{"formula": "diamond-cubic Ge", "sg": "Fd-3m", "case": "neutral Ge vacancy, 32-atom cell, from the pure elements", "experiment": "Ge (Fd-3m): vacancy formation energy = 2 eV (quenching)", "xc": "DFT (LDA)", "remark": "doubtful: it includes the strain energy of another functional's geometry", "E_form [eV]": 3.29}
{"formula": "SnSb2S2Te2", "sg": "R-3m", "case": "neutral Sb vacancy, 28-atom cell, from the pure elements", "xc": "DFT (LDA)", "remark": "doubtful: it includes the strain energy of another functional's geometry", "E_form [eV]": 1.07}
{"formula": "Mg5ZnO6", "sg": "Cm", "case": "neutral Li(i), 36-atom cell, chemical potentials of the pure elements", "xc": "revPBE", "remark": "doubtful: it includes the strain energy of another functional's geometry", "E_form [eV]": 2.28}
{"formula": "TaNbC2", "sg": "P3m1", "case": "neutral V(Ta), 36-atom cell, chemical potentials of the pure elements", "xc": "MS2", "remark": "doubtful: it includes the strain energy of another functional's geometry", "E_form [eV]": 4.26}
{"formula": "MoN", "sg": "P63/mmc", "case": "neutral C interstitial, under -1% of biaxial strain in the (0001) plane, 32-atom cell, Mo-rich", "xc": "DFT-PBE", "E_form [eV]": 3.66}
{"formula": "MgZnGa4O8", "sg": "F-43m", "case": "neutral Zn(Ga), 28-atom cell, chemical potentials of the pure elements", "xc": "DFT (LDA)", "remark": "doubtful: it includes the strain energy of another functional's geometry", "E_form [eV]": 2.98}
{"formula": "SrHfSb2Te2", "sg": "Pmm2", "case": "neutral Sr(Te) (9-fold site), 24-atom supercell, -0.75% in-plane biaxial strain, (100)-oriented in the ordered crystal's frame, pure-element reservoirs", "xc": "DFT-PBEsol", "E_form [eV]": 1.64}
{"formula": "Sn3PtSe8", "sg": "P-3m1", "case": "neutral Sn(i), 36-atom cell, chemical potentials of the pure elements", "xc": "DFT-PBE", "remark": "doubtful: it includes the strain energy of another functional's geometry", "E_form [eV]": 0.50}
{"formula": "NbWAl6", "sg": "P4/mmm", "case": "neutral V(Nb), 32-atom cell, chemical potentials of the pure elements", "xc": "optB88-vdW", "remark": "doubtful: it includes the strain energy of another functional's geometry", "E_form [eV]": 1.89}
{"formula": "C54 TiSi2", "case": "neutral N(i), 36-atom supercell at +2.4% equibiaxial strain parallel to (001), Si-rich growth conditions", "xc": "DFT-PBE", "E_form [eV]": 0.75}
{"formula": "Zr2TaC2N", "sg": "I4/mmm", "case": "neutral H(i), 30-atom cell, chemical potentials of the pure elements", "xc": "MS2", "remark": "doubtful: it includes the strain energy of another functional's geometry", "E_form [eV]": 1.30}
{"formula": "WMo3Te8", "sg": "Pmm2", "case": "neutral Mo vacancy (site 3 of 3), 24-atom cell, from the pure elements", "xc": "PET-OMat-S (machine-learned potential)", "remark": "doubtful: it includes the strain energy of another functional's geometry", "E_form [eV]": 2.72}
{"formula": "TiPtSSe3", "sg": "P3m1", "case": "neutral H(i), 24-atom cell, chemical potentials of the pure elements", "xc": "SevenNet-l3i5 (machine-learned potential)", "remark": "doubtful: it includes the strain energy of another functional's geometry", "E_form [eV]": 0.66}
{"formula": "SnGe7", "sg": "P3m1", "case": "neutral V(Ge) (site 4 of 7), 32-atom host supercell, Sn-rich regime", "xc": "PET-MAD-S 1.6 (machine-learned potential)", "E_form [eV]": 2.61}
{"formula": "InGa4AlN6", "sg": "P3m1", "case": "neutral V(Ga) (site 1 of 4), 36-atom cell, chemical potentials of the pure elements", "xc": "DFT (LDA)", "remark": "doubtful: it includes the strain energy of another functional's geometry", "E_form [eV]": 7.67}
{"formula": "AlB2-type HfB2", "case": "neutral V(Hf), 24-atom supercell at +1.6% equibiaxial strain parallel to (0001), Hf-rich growth conditions", "xc": "DFT-PBEsol", "E_form [eV]": 5.94}
{"formula": "GaAl3O6", "sg": "Cm", "case": "neutral V(O) (site 1 of 6), 30-atom cell, chemical potentials of the pure elements", "xc": "SevenNet-l3i5 (machine-learned potential)", "E_form [eV]": 5.21}
{"formula": "In2PAs", "sg": "P-4m2", "case": "neutral V(P), 32-atom cell, chemical potentials of the pure elements", "xc": "revPBE+D3(BJ)", "remark": "doubtful: it includes the strain energy of another functional's geometry", "E_form [eV]": 2.60}
{"formula": "1T-PtSe2", "sg": "P-3m1", "case": "neutral V(Pt), 27-atom supercell at -1.5% equibiaxial strain parallel to (0001), Pt-rich growth conditions", "xc": "MACE-MPA-0 (machine-learned potential)", "remark": "doubtful: it includes the strain energy of another functional's geometry", "E_form [eV]": 1.61}
{"formula": "PbGeO4", "sg": "Cmmm", "case": "neutral V(O) (3-fold site), 24-atom cell, chemical potentials of the pure elements", "xc": "DFT (r2SCAN)", "remark": "doubtful: it includes the strain energy of another functional's geometry", "E_form [eV]": 2.18}
{"formula": "WMo3S6Se2", "sg": "Cm", "case": "neutral V(S) (site 5 of 6), 24-atom cell, chemical potentials of the pure elements", "xc": "optB86b-vdW", "remark": "doubtful: it includes the strain energy of another functional's geometry", "E_form [eV]": 3.24}
{"formula": "InGa2PAs2", "sg": "Imm2", "case": "neutral As(P), 30-atom cell, chemical potentials of the pure elements", "xc": "PET-MAD-S 1.6 (machine-learned potential)", "E_form [eV]": 0.06}
{"formula": "Ta", "sg": "Im-3m", "case": "neutral Ta vacancy, 32-atom cell, from the pure elements", "experiment": "Ta (bcc, Im-3m): vacancy formation energy = 3.1 eV (quenched resistivity)", "xc": "EAM (force field)", "E_form [eV]": 2.46}
{"formula": "LiCu3", "sg": "I4/mmm", "case": "neutral V(Cu) (site 2 of 2), 32-atom host supercell, Li-rich regime", "xc": "DFT-PBEsol", "E_form [eV]": 1.02}